Computed values

AlN(10-10), with one NH2 on each top Al and one H on each top N, surface N atom (bonded to 2 H, and to W of the adsorbate; 2.7 Å above the adsorbate-free surface's top heavy atom) beside reacted WF6 (split into F5H2NW (with NH2 from the slab, on N) and F (on Al)), coverage 1.08 per nm² by r²SCAN ΔSCF on r²SCAN+rVV10 geometries (remark: its lab check passed, but had no case like this; other products may be lower) → initial-state contribution to the N 1s core-level shift relative to the substrate peak 1.31 eV
product complex of the gas-phase protolysis NbCp(CO)4 + N2H4 → Nb(NH2NH)(CO)4 + CpH, multiplicity: singlet by ωB97M-V//ωB97X-D3(BJ) (remark: not checked against measurements) → enthalpy minus the summed enthalpies of the isolated reactants, all at 298 K 129.2 kJ mol⁻¹
gas-phase ligand-exchange reaction RhF6 + Ga(CH3)3 → Rh(CH3)F5 + Ga(CH3)2F by r²SCAN-D4//ωB97X-D3(BJ) (remark: not checked against measurements; one step's saddle wasn't found in DFT) → relative enthalpy of the transition state at 298 K, quartet path, step 1/2, versus separated reactants -248.4 kJ mol⁻¹
MoI4 adsorbed on Si-terminated Mo3Si(110) with 17.7 × 10¹⁴ atoms/cm² of predeposited Si, surface cell area 1.35 nm² by optB88-vdW//rev-vdW-DF2 (remark: the same calculation in rev-vdW-DF2 missed its lab check on clean surfaces; the surface itself rearranges; the search may have missed a lower arrangement of the layer) → adsorption energy E_ads (negative = bound) -3.26 eV
clean β2(2×4) reconstruction of InAs(001), reaction H2O(g) → OH* + H* (dissociative adsorption) at the two atoms of one dimer (bare As and bare As), at a top dimer, A_cell = 2.96 nm² by transition-state theory on r²SCAN+rVV10 (remark: this method missed its lab check on barriers; a higher saddle may lie on the way; the adsorbed state is at another site) → log10 of the rate coefficient in s⁻¹ for crossing the barrier out of the adsorbed state at 400 °C -6.3, log10 of the rate coefficient in s⁻¹ for crossing the barrier out of the adsorbed state at 550 °C -2.7, log10 of the rate coefficient in s⁻¹ for crossing the barrier out of the adsorbed state at 700 °C -0.3
(0001) surface of β-Si3N4 with NH2 and NH coverages of 6.0 and 6.0 nm⁻², Ta atom (in a molecule with no bond to the surface; bonded to 5 N) of intact adsorbed Ta(NMe2)5, 0.67 nm⁻² coverage by HSE06 ΔSCF on r²SCAN+rVV10 geometries (remark: its lab check passed, but had no case like this; its calibration, in a metal, may not carry over; less sure for a transition metal in a compound) → Ta 4f7/2 core-level binding energy (CLBE, from the surface's pre-adsorption vacuum level, aligned to one measured peak) 28.59 eV
Re diffusion in bulk hcp Ru by RPBE (remark: the same calculation in r2SCAN missed its lab check) → substitutional Re energy relative to the most stable Re site there 0.00 eV, energy of substitutional Re paired with an Ru-site vacancy, relative to the lowest-energy Re state there 2.67 eV
gaseous Ru(C2H5)Cl3 by r²SCAN-D4//ωB97X-D3(BJ) (remark: a ground state's spin is unsure) → relative energy of the triplet state (singlet taken as zero) -6.9 kJ mol⁻¹
a-InGaZnO (In:Ga:Zn = 5:1:6), O atom (bonded to 3 In and 1 Zn; 3.03 Å from the defect) at interstitial H (charge -1; as H on metal; nearest metals In at 1.9 Å, In at 2.1 Å, Zn at 2.7 Å, Zn at 2.9 Å and In at 3.1 Å) by r²SCAN (remark: not checked against measurements; a learned potential made the glass; usually not the lowest form at this charge; without the cell's charged background, about 0.2 eV higher per unit of positive charge; with the core hole its sign may differ) → initial-state O 1s core-level binding energy shift relative to the O average in the defect-free film -0.40 eV, initial-state O 1s core-level binding energy shift relative to the same atom in the defect-free structure -0.07 eV
amorphous oxide of In and Zn in the atomic ratio 2:1, O atom (bonded to 3 In and 1 Zn; 3.34 Å from the defect) at an O vacancy holding one H (charge -1; as H on metal; the missing O was bonded to 3 In; nearest metals In at 1.8 Å, In at 2.0 Å, In at 3.0 Å, In at 3.5 Å and Zn at 3.5 Å) by r²SCAN (remark: such values missed their lab check; a learned potential made the glass; it may ionize in a larger cell; metals trap two of the electrons, and in HSE06 such forms are almost never as stable as charge +1; includes a lasting rearrangement of the glass) → ¹⁷O quadrupole coupling constant (C_Q) -2.31 MHz, EFG tensor asymmetry 0.34
Nb diffusion along the Σ3 (111)[1-10] symmetric tilt grain boundary in bcc Mo by r²SCAN (remark: this method missed its lab check) → substitutional Nb energy relative to the most stable Nb site there 0.00 eV, energy of substitutional Nb paired with an Mo-site vacancy, relative to the lowest-energy Nb state there 0.83 eV, E(Nb interstitial or interstitialcy) − E(most stable Nb state there) 0.90 eV
Zn2SnO4 (P4122) doped with 3.1×10^21 cm^-3 Ti on Sn sites (25% substitution), regularly spaced neutral dopants, constrained to the pristine r2SCAN cell, no SO coupling by TASK on r²SCAN geometries (remark: not checked against measurements) → number of itinerant carriers in the host bands per dopant 0.00
Sc-substituted Pbca HfO2 (antipolar orthorhombic), Sc/(all cations) = 6.25%, compensating O vacancy site fraction = 1.56%, epitaxially strained to the (001) plane of the polar phase at -2% biaxial strain, in its own lowest-energy orientation, single Hf30Sc2O63 SQS by r²SCAN (remark: not checked against measurements) → shortest cell edge in the pseudocubic setting 4.929 Å, length of the middle pseudocubic axis 5.135 Å, pseudocubic long-axis length 5.236 Å
Zr–O bond cleavage in Zr(OH)F2-OZr(OH)3 (a cluster model of ZrO2) by HCl in aqueous solution, microsolvated by 3 additional H2O, c(preassociated etchant) = 1 mol/L, entering ligand first adds to the metal center by LC-ωPBE-D3(BJ)/SMD//B3LYP-D4 (remark: this method missed its lab check; the change with temperature is unreliable; the metal has fewer neighbors than in many solids, so may react far more easily than its film; the metal may hold too few waters; ωB97M-V's barriers on metals are below measured ones; forms with a further bridge, which can be much lower, were left out) → lg(k/s⁻¹) per bond from Eyring theory at 80 °C and c(preassociated etchant) = 1 mol/L 4.9
N2O* → N2* + O* on acac-precovered Rh(111) (1.9 acac/nm²), 1.57 nm² cell, acac: acetylacetonate by r²SCAN+rVV10//rev-vdW-DF2 (remark: not checked against measurements; the slab's lower magnetic state isn't used) → reaction energy E_rxn, non-interacting separate adsorbates -2.66 eV
elementary step CF2O* + * → CFO* + F* on Pt(111) by harmonic transition-state theory on RPBE//rev-vdW-DF2 → log10 of the site-normalized backward rate constant in s⁻¹ at unit coverages, 300 °C 5.2, log10 of the probability of reaction per surface impingement from the gas at 300 °C -13.8
gaseous Cu(OH)2, name: dihydroxocopper by G0W0@ωB97X-D3(BJ)//ωB97X-D3(BJ) (remark: not checked against measurements) → ionisation energy of occupied level 13, counted from the highest, degenerate levels grouped 15.0 eV, ionisation energy of occupied level 14, counted from the highest, degenerate levels grouped 16.2 eV, ionisation energy of occupied level 15, counted from the highest, degenerate levels grouped 17.4 eV, ionisation energy of occupied level 16, counted from the highest, degenerate levels grouped 30.1 eV, ionisation energy of occupied level 17, counted from the highest, degenerate levels grouped 30.6 eV
H-terminated Ge(100)-(2×1), one H per dimer atom, etch step (*Ge)GeBr3 + Br(g) → *Ge• + GeBr4(g) (Br• breaking the last Ge-Ge back bond; once the site has reacted with 2 HBr), 1.28 nm² surface cell by r²SCAN+rVV10 (remark: a structure isn't fully relaxed; without the halogen atom's spin-orbit coupling) → ΔE_ZPE for the reaction, from isolated reactants to isolated products 0.00 eV
Al3Sc (No. 221), AuCu₃-type structure, shear strain on (001) in [110], with all other stresses allowed to relax by r²SCAN (remark: past the first instability in r2SCAN) → lowest Christoffel eigenvalue ρv² over all propagation directions at 24.5% shear strain 0.0 GPa
CdS (No. 186), B4 structure, tensile axis ∥ [2-1-10], uniaxial stress state by r²SCAN → true tensile stress σ at ε = 15% 5.60 GPa, true tensile stress σ at ε = 15.6% 5.67 GPa, true tensile stress σ at ε = 16.2% 5.80 GPa, true tensile stress σ at ε = 17.5% 5.98 GPa, true tensile stress σ at ε = 19.1% 6.08 GPa, true tensile stress σ at ε = 19.5% 6.06 GPa
hydroxylated m-HfO2(-111) with 2.3 terminal OH, 2.3 bridging OH and 2.3 H2O per nm², C atom (in C2H6Ga; bonded to 3 H and Ga; one of 2 alike) of the adsorbed product of the step O-H* + GaMe3 → O-GaMe2* + CH4, 0.76 nm⁻² coverage by HSE06 ΔSCF on r²SCAN+rVV10 geometries (remark: its lab check passed, but had no case like this; the product may have lower forms) → C 1s core-level binding energy (CLBE, from the surface's pre-adsorption vacuum level, aligned to one measured peak) 288.67 eV
the gas-phase ligand exchange W(CH3)3Br2 + Al(CH3)3 → W(CH3)4Br + Al(CH3)2Br by transition-state theory with Eckart tunneling on PBE0-D3(BJ)//ωB97X-D3(BJ) (remark: not checked against measurements; overstated, as the saddle lies below the reactants; strong spin-orbit coupling is left out) → log10(k∞/cm³ molecule⁻¹ s⁻¹) at 100 °C -14.6, log10(k∞/cm³ molecule⁻¹ s⁻¹) at 200 °C -14.7, log10(k∞/cm³ molecule⁻¹ s⁻¹) at 300 °C -14.7, log10(k∞/cm³ molecule⁻¹ s⁻¹) at 400 °C -14.7
4H-SiC, defect pair of a sulfur-for-carbon substitution and antisite carbon on the silicon sublattice (S_C–C_Si), 4H polytype, charge +1, spin 1/2, on the hexagonal site of C and the quasi-cubic site of Si, about Cs symmetry, nucleus: Si with 4 C at 1.87 to 1.95 Å, 3.06 Å from the atom with the most spin, mean of 2 alike by HSE → ∫(ρ↑ − ρ↓) dV over the atom's Voronoi cell 0.016 electrons, site-projected net spin of s character (PAW sphere) 0.002 electrons, p-orbital spin population in the atom's PAW sphere 0.004 electrons, Nd↑ − Nd↓ in the atom's PAW sphere 0.002 electrons
bare (111)-oriented palladium surface, ordered monolayer of the carboxylic acid C9H18O2 (R-COOH → RCOO* + ½ H2, R = octyl) by rev-vdW-DF2 (remark: this kind of calculation missed its lab check; r2SCAN+rVV10's magnetism here may be an artefact) → grafting density giving the lowest per-molecule energy (of 3.81, 4.36 and 5.09) 3.81 molecules/nm²